DFT results

RPBE//rev-vdW-DF2 gives the reaction Co(CO)* → Co* + CO* on Si-terminated CoSi2(111) precovered with 16.1 Si per nm² (1.12 nm² cell) (remark: this method puts whole depositions too far uphill) a reaction energy (each species adsorbed separately) of 1.87 eV.
RPBE//rev-vdW-DF2 gives the reaction AlH(CH3)2Cl* + Cu* → AlH(CH3)Cl* + Cu(CH3)* on Al-terminated θ-CuAl2(001) (remark: this method puts whole depositions too far uphill; an adsorbate has partly split; the surface itself rearranges) a reaction energy (each species adsorbed separately) of -0.21 eV.
RPBE//rev-vdW-DF2 gives transfer of the cyclic CH$_{2}$CHCHCHCHCH ligand from adsorbed Ru(cyclo[CH$_{2}$CHCHCHCHCH])(CO)$_{3}$ to the Ru(10$\bar{1}$1) surface, giving Ru(CO)$_{3}$* and cyclo[CH$_{2}$CHCHCHCHCH]* (remark: this method puts whole depositions too far uphill; a ligand is bound by another atom than usual) a reaction energy (each species adsorbed separately) of -0.52 eV.
rev-vdW-DF2 predicts that dissociation of adsorbed RuH(PF$_{3}$)$_{4}$ into Ru(PF$_{3}$)$_{4}$* and H* on Al-terminated RuAl(100) (remark: this method puts whole depositions too far uphill) has a reaction energy (each species adsorbed separately) of -0.53 eV.
PBE0-D3(BJ) on r2SCAN+rVV10 geometries gives the reaction Si-N + HF → Si-F + H-N of one molecule with one Si-N bond in a-SiCN:H (39 at.% H, Si$_{36}$N$_{22}$C$_{28}$H$_{54}$) (mean over 3 typical bonds) (remark: the same calculation in r2SCAN+rVV10 missed its lab check on reaction energies; the glass is a bond-switching model; at some sites the attacked bond doesn't fully break) a reaction energy (from the free gas and the empty glass, negative if favourable) of -0.11 eV.
r2SCAN+rVV10 predicts that the reaction O-H* + Hf(MeCp)2Me(OMe) → O-Hf(MeCp)2(OMe)* + CH4 (Hf(MeCp)2Me(OMe) = methoxo(methyl)bis(methylcyclopentadienyl)hafnium) at a full inhibitor layer of butylphosphonic acid (bound by BuPO3H2 + OH* → PC4H10O3* + H2O; 3.3 per nm²), less one molecule per cell, on amorphous HfO$_{2}$ with 6.7 OH/nm² (1.19 nm² cell) (remark: not checked against measurements; a product has no bond to the surface, and might desorb; a surface atom is drawn up, over an unknown barrier; one patch of a glass that a learned potential made; the separated products may be too high) has a reaction energy (from the separated reactants to the separated products) of -1.86 eV.
optB88-vdW//rev-vdW-DF2 gives the dissociation of adsorbed CH$_{3}$NC(CH$_{3}$)NCH into adsorbed CH$_{3}$NC(CH$_{3}$)NC and H on the Al/Rh-terminated RhAl(110) surface (remark: not checked against measurements) a reaction energy (each species adsorbed separately) of -0.02 eV.
PBE0-D3(BJ) on r2SCAN+rVV10 geometries gives the reaction Si-O + H2O → Si-OH + H-O of one molecule with one Si-O bond in a-SiOₓ (x = 1.75, Si$_{40}$O$_{70}$ model) (at one 1.62 Å bond picked as typical, with the attacked Si bonded to 4 O, and the leaving O to 2 Si at an angle of 125° to the bond) (remark: the same calculation in r2SCAN+rVV10 missed its lab check on reaction energies; the glass is a bond-switching model) a reaction energy (from the free gas and the empty glass, negative if favourable) of 0.66 eV.
rev-vdW-DF2 gives the reaction CH3CH* + O* → CH3C* + OH* on Ir(211) (remark: not checked against measurements) a reaction energy (each species adsorbed separately) of -0.28 eV.
RPBE//r2SCAN+rVV10 predicts that the reaction O-SiPh(OMe)2* + H → O-SiPh(OMe)* + MeOH (ligand's removal by a hydrogen atom; following O-H* + SiPh(OMe)3 → O-SiPh(OMe)2* + MeOH; the grafted Si is bonded to one O of the surface) on hydroxylated α-cristobalite SiO$_{2}$(101) with 4.9 single silanols per nm² (1.63 nm² cell) (remark: not checked against measurements) has a reaction energy (from the separated reactants to the separated products) of 0.61 eV.
r2SCAN+rVV10 gives the reaction MoF6 → MoF5* + F* at a full inhibitor layer of aniline (bound by aniline → C6H6N* + ½ H2; 2.0 per nm²), less one molecule per cell, on W(110) (clean surface) (1.48 nm² cell) (remark: not checked against measurements; other bonds change too) a reaction energy (from the separated reactants to the adsorbed products) of -5.91 eV.
r2SCAN+rVV10 predicts that the reaction Mo(CO)6 → Mo(CO)5* + CO at a full inhibitor layer of HCOOH (bound by HCOOH + OH* → CHO2* + H2O; 4.5 per nm²) on amorphous Al2O3 with 7.2 OH per nm² (1.11 nm² cell) (remark: not checked against measurements; one patch of a glass that a learned potential made; the slab has a lower form) has a reaction energy (from the separated reactants to the adsorbed products) of 1.27 eV and a reaction energy (from the separated reactants to the separated products) of 1.45 eV.
rev-vdW-DF2//r2SCAN+rVV10 gives the reaction MoO2Cl2 → MoO2Cl* + Cl* at a full inhibitor layer of (dimethylamino)trimethylsilane (bound by SiMe3(NMe2) → SiC5H14N* + ½ H2; 2.0 per nm²), less one molecule per cell, on Mo(110) (clean surface) (1.54 nm² cell) (remark: not checked against measurements) a reaction energy (from the separated reactants to the adsorbed products) of -4.91 eV.
RPBE//rev-vdW-DF2 predicts that the reaction Al(N(CH3)2)Cl* → AlCl* + N(CH3)2* on Al/Sc-terminated Al3Sc(111) (remark: this method puts whole depositions too far uphill) has a reaction energy (each species adsorbed separately) of 0.30 eV.
r2SCAN+rVV10//rev-vdW-DF2 gives ring-opening reaction of cyclo[CCCHCHCCHCHCH]* to adsorbed CCHCHCHCCHCHC over Rh(111) (remark: not checked against measurements; the slab's lower magnetic state isn't used) a reaction energy (each species adsorbed separately) of -0.74 eV.
rev-vdW-DF2//r2SCAN+rVV10 predicts that the reaction H* + H* → H2(g) (recombinative desorption; both atoms leave one Si atom) with both atoms from the first of two neighbouring top atoms that aren't dimerised (SiH-H and SiH-H) on H-terminated Si(001)-(2×1) under −3.0% in-plane strain (2.22 nm² cell) (remark: not checked against measurements) has a reaction energy (to the separated products) of 1.41 eV, a reaction energy (to the adsorbed products, before desorption) of 1.36 eV and a desorption energy of the gaseous product of 0.05 eV.
RPBE//rev-vdW-DF2 predicts that the surface reaction SiCH3* → CH3* + Si* on the Si-terminated NiSi2(111) surface (remark: not checked against measurements) has a reaction energy (each species adsorbed separately) of -0.39 eV.
r2SCAN+rVV10//rev-vdW-DF2 gives SiH$_{2}$Cl(ads) → SiHCl(ads) + H(ads) on Si-terminated RhSi(011) (MnP type, axes b < a < c) (remark: not checked against measurements) a reaction energy (each species adsorbed separately) of -0.10 eV.
rev-vdW-DF2 gives the reaction SiBr2I* → SiBr2* + I* on Si-terminated NbSi2(10-12) (remark: not checked against measurements) a reaction energy (each species adsorbed separately) of -0.43 eV.
RPBE//rev-vdW-DF2 predicts that the reaction MoI* + H* → Mo* + HI* on Mo/N-terminated β-Mo2N(001) (remark: this method puts whole depositions too far uphill) has a reaction energy (each species adsorbed separately) of 2.13 eV.
rev-vdW-DF2 gives SiI_ads + H_ads -> HI_ads + Si_ads on Mo$_{3}$Si(110) (Si-terminated) (remark: not checked against measurements) a reaction energy (each species adsorbed separately) of 0.57 eV.
HSE06-D3(BJ)//r2SCAN+rVV10 with a CCSD(T) cluster correction gives the etch step F2(g) → F (on the site's neighbour H) + F (on the site's own Si), with the surface's Si-H parted, which frees HF (the first reaction of F2 near the Si-C back bond of (*C)3SiH) on H/4H-SiC(0001) at a coverage of one H on every surface Si site (0.98 nm² cell) (remark: not checked against measurements; on the hexagonally stacked one of this polytype's two terraces) a reaction energy (from the separated reactants to the product) of -7.32 eV.
r2SCAN+rVV10 gives the reaction Si-H + HBr → Si-Br + H2 of one molecule with one Si-H bond in amorphous Si$_{44}$N$_{62}$H$_{26}$ (a model of SiN:H at 20 at.% H concentration) (at one 1.48 Å bond picked as typical, with the attacked Si bonded to 1 H and 3 N, and the leaving H to 1 Si) (remark: this method missed its lab check on reaction energies; the glass is a bond-switching model) a reaction energy (from the free gas and the empty glass, with the by-product removed to the gas, negative if favourable) of -0.08 eV.
r2SCAN+rVV10//rev-vdW-DF2 predicts that loss of one H atom from adsorbed CH$_{3}$CH$_{2}$CH$_{2}$ to the surface, forming CH$_{3}$CH$_{2}$CH* and H*, on Si-terminated TiSi$_{2}$ (C54) (111) (remark: not checked against measurements) has a reaction energy (each species adsorbed separately) of 0.40 eV.